DFT results

1. wurtzite aluminum nitride, lead incorporated on the aluminum sublattice, charge -1: r²SCAN nearest-neighbor Pb–N distance (3 N atoms) 2.28 Å, longitudinal force constant Φ_L(Pb–N) for the 3 N atoms nearest to Pb 8.0 eV/Å², 4th shortest Pb–N interatomic distance 2.55 Å, k_stretch(Pb–N) for the 4th nearest N 3.0 eV/Å²